DFT results

Measurements on NiO (Fm-3m) find a band gap of 4.0 eV (NaCl type). At the revPBE level, rock-salt NiO (remark: not the ground state) shows a theoretical bandgap of 0.00 eV.